Calculated properties

bare TiN(100), ordered monolayer of the thiol C18H38S (R-SH → RS* + ½ H2, R = octadecyl), 4.48 molecules per nm², 2 per cell by BEEF-vdW on rev-vdW-DF2 geometries (remark: this kind of calculation missed its lab check; such changes were mostly too negative) → work-function modification Δϕ due to the coating 1.02 eV